1. chalcopyrite zinc silicon arsenide, -3% (100) biaxial strain: PBEsol+U hole mass (harmonic mean over directions) 0.173 m_e, energy relative to the unstrained cell 15.31 meV/atom, mean in-plane stress, positive in tension -3.938 GPa
2. BiSbTe3, freestanding sheet, in-plane ε_xx = ε_yy = +1%: PBEsol+D3(BJ) computed smallest direct gap 0.990 eV
3. Si5C7 (space group Cm), +1% (010) biaxial strain: SevenNet-l3i5 (machine-learned potential) energy relative to the unstrained cell 1.501 meV/atom, mean in-plane stress, positive in tension 2.171 GPa
4. Al3B3N4P2 (space group P3m1): PBE+D3(BJ) (remark: doubtful) formation energy -0.13 eV/atom